crystal & symmetry & case & theory & DOS near E$_{F}$ (about ±0.4 eV) [states/eV per atom] \\
\hline
CoPtSi$_{2}$ & Pmc2$_{1}$ & Cu incorporated on the Co sublattice, 1 in 8 & LDA & 0.275 \\